PBEsol run on CsCl-type iron rhodium(110) surface, slab thickness = 4.2 Å finished: total magnetic moment per atom = 2.1 Bohr magnetons per atom
WC run on Mn2BiAs [P-6m2], (11-20) surface, 5.7 Å film finished: total magnetic moment per atom = 1.7 Bohr magnetons per atom
PBE run on CsCl-type BeCo(110) surface, slab thickness = 9.2 Å finished: total magnetic moment per atom = 0.2 Bohr magnetons per atom
r2SCAN+rVV10 run on H4FeMnO4 [#10] (remark: not the ground state) finished: total magnetic moment per atom = 0.9 Bohr magnetons per atom
r2SCAN+rVV10 run on tetragonal iron telluride, free-standing 2D crystal, 1 layer thick finished: total magnetic moment per atom = 1.2 Bohr magnetons per atom
PBEsol run on bcc iron(111) surface [#229], slab thickness = 4.0 Å finished: total magnetic moment per atom = 2.6 Bohr magnetons per atom
LDA run on Heusler Co2MnSi [Fm-3m], (110) surface, 5.8 Å film finished: total magnetic moment per atom = 1.0 Bohr magnetons per atom
PBEsol run on CoPtNi, slab cut parallel to the (001) plane, ~13 Å slab cut parallel to {0001} of the hexagonal parent structure, with Au occupying the outermost Pt sites finished: total magnetic moment per atom = 0.9 Bohr magnetons per atom
LDA run on TiCrN2(110) surface [#123], slab thickness = 8.4 Å finished: total magnetic moment per atom = 0.6 Bohr magnetons per atom
r2SCAN run on beta-iron monoboride [#62] finished: total magnetic moment per atom = 1.0 Bohr magnetons per atom; vs experiment: saturation moment per atom 0.56 μB (extrapolated to 0 K)
LDA run on Co2B [I4/mcm] finished: total magnetic moment per atom = 0.5 Bohr magnetons per atom; vs experiment: saturation moment per atom 0.507 μB (Al2Cu type, bulk magnetic measurements)
PBEsol run on Zr2Ti2CrN5(010) surface [#71], slab thickness = 6.5 Å finished: total magnetic moment per atom = 0.3 Bohr magnetons per atom
PBEsol run on RhCo [P63/mmc], (10-10) surface, 9.0 Å film finished: total magnetic moment per atom = 1.2 Bohr magnetons per atom
optB86b-vdW run on Ta2NbCr3N6 [#157] finished: total magnetic moment per atom = 0.4 Bohr magnetons per atom
PBEsol run on Mn2Fe3(001) surface [#12], slab thickness = 4.4 Å finished: total magnetic moment per atom = 2.5 Bohr magnetons per atom
PBEsol run on Y3Fe2 [#176] (remark: doubtful) finished: total magnetic moment per atom = 0.1 Bohr magnetons per atom